| Compound | Symmetry | System | Method | Remark | Result |
|---|---|---|---|---|---|
| C substituting for O, with F added, near the a-Al$_2$O$_3$/a-InGaZnO$_4$ interface | - | in the amorphous InGaZnO$_4$, 6.3 Å away from interface 2 | hybrid DFT (HSE06) | one site in one model; the glass itself may hold the carrier; includes a wider rearrangement of the stack; its depth differs with its charge; this method missed its lab check | transition level above valence band of amorphous InGaZnO4 (+5/+3) 2.24 eV |
| fragmentation of surface-bound SiH$_3$N(CH$_3$)$_2$ into N(CH$_3$)$_2$ and SiH$_3$ adsorbates on Si-terminated NbSi$_2$(10-12) after preadsorption of 16.3 × 10¹⁴ F atoms/cm² | - | periodic surface cell of 1.53 square nanometres | harmonic transition-state theory on r2SCAN+rVV10//rev-vdW-DF2 | the same calculation in rev-vdW-DF2 missed its lab check on clean surfaces' barriers; the layer has a lower arrangement that the search missed; a structure isn't fully relaxed; the surface itself rearranges; the layer rearranges into a higher form than its reference, and a lower one may exist; may include a further rebuilding of the surface; the barrier may be too low, as DFT didn't follow the whole path; may be too fast, as any rise to the separated fragments isn't counted | log10 of the reaction probability per collision from the gas (300 °C, if the layer doesn't block it) -17.6 |
| the reaction Zr(CH3O)(CH3)* → Zr(CH3O)* + CH3* on Si-terminated ZrSi2(021) (axes c < a < b) | - | - | harmonic transition-state theory on optB88-vdW//rev-vdW-DF2 | the same calculation in rev-vdW-DF2 missed its lab check on barriers | log10 of the forward rate constant in s⁻¹ (200 °C) 10.2; log10 of the forward rate constant in s⁻¹ (300 °C) 10.6; log10 of the forward rate constant in s⁻¹ (400 °C) 11.0; log10 of the backward rate constant in s⁻¹ (300 °C, per site at unit coverages) 4.3 |
| cobalt monosilicide (CoSi) | P2$_1$3 | carbon atoms inserted at random interstitial positions, 12.0 for every 100 sites of the host lattice, starting from ferromagnetic order | DFT-PBEsol | the interstitials may not be on their most stable site; the lattice partly rebuilt itself on relaxing; a cell changed shape, which a film might not allow; not fully relaxed | root-mean-square displacement of the atoms from their lattice sites 0.39 Å; largest principal strain against the perfect crystal at equal volume (in any cell, uncertain by up to 2 points) 7.0 %; mean number of Si neighbors of an interstitial 2.7; mean number of Co neighbors of an interstitial 3 |
| InGaZnO4 (R3m) with W on 6.25% of the Ga sites (7.7×10²⁰ cm⁻³) | - | crystal with Ga and Zn in separate layers, periodic array of neutral dopants, at the undoped r2SCAN lattice, site symmetry 3m, no spin-orbit coupling | LAK on r2SCAN geometries | not checked against measurements; another form is close in energy, and other methods may prefer it | dopant scattering potential for electrons (rms matrix element times cell volume, between states 0.60 Å⁻¹ apart and 1.09 eV from the band edge) 33 eV Å³ |
| pristine tantalum (110) substrate | - | intact adsorbed acetylacetone (enol), adsorption density 0.81 nm⁻² | r2SCAN on r2SCAN+rVV10 geometries | - | work function with the adsorbate 3.86 eV |
| Si dangling bond (three C back bonds) near the interface of SiO$_2$ with the polar faces of 4H-SiC | - | 0.8 Å into the 4H-SiC from interface 1, the Si face, (0001), of 4H-SiC against SiO2, total charge 0, reaction: among the atoms of Si-H + H2S, a step that breaks Si-H and S-H and forms Si-H, Si-S and O-H | r2SCAN+rVV10 | one path at one site in one model; a more direct path may be much lower; not checked against measurements | energy of the transition state relative to the neutral passivated site alone and H2S in the gas 1.74 eV |
| a single O adatom on Ru(10-10) | - | - | RPBE | not checked against measurements; the program warned about an electronic state; the slab's magnetism may be an artefact | adsorption energy from the free atom (negative if bound) -5.300 eV |
| reaction HMe-amd* → Me-amd* + H* on Al/Cu-terminated θ-CuAl2(101) | - | HMe-amd: N,N'-dimethylacetamidine, Me-amd: N,N'-dimethylacetamidinate | harmonic transition-state theory on r2SCAN+rVV10//rev-vdW-DF2 | the same calculation in rev-vdW-DF2 missed its lab check on barriers | log10 of the forward rate constant in s⁻¹ (200 °C) 4.8; log10 of the forward rate constant in s⁻¹ (300 °C) 6.1; log10 of the forward rate constant in s⁻¹ (400 °C) 7.0; log10 of the backward rate constant in s⁻¹ (300 °C, per site at unit coverages) 2.1; log10 of the reaction probability per collision from the gas (300 °C) 0.0 |
| trinickel silicide (Ni$_3$Si) | Pm-3m | vanadium diffusing interstitially | PBEsol on r2SCAN geometries | not checked against measurements | migration barrier (within the (010) plane) 0.82 eV; upper bound on the migration barrier (in all three dimensions) 1.04 eV; solution energy at the highest saddle (against bulk V) 4.87 eV |
| aqueous conversion of [V(C2H5NO2)(OH)(H2O)4]²⁺ (octahedral, triplet, ligand bound by 1 carboxyl O, protonated at amine N) to [V(C2H5NO2)(OH)(H2O)3]²⁺ (octahedral, triplet, ligand bound by 2 carboxyl O, protonated at amine N) | - | balanced by liquid water; ligand, in any protonation state: glycinate | LC-ωPBE-D3(BJ)/SMD//B3LYP-D4 with no outer waters | not checked against measurements | standard Gibbs energy change at 25 °C 10.9 kJ/mol |
| addition channel of the gas-phase RuOF$_4$ + HF reaction leading to Ru(OH)F$_5$ | - | - | PW6B95-D3(BJ)//ωB97X-D3(BJ) | not checked against measurements; spin-contaminated | activation enthalpy at 298 K (from separated reactants, triplet path) 122.8 kJ/mol |